Calculated properties

According to DFT-r2SCAN, NiPt3Zn (C2/m) has a distance between the nearest platinum and zinc atoms of 2.63 Å and a distance between the nearest nickel and platinum atoms of 2.64 Å.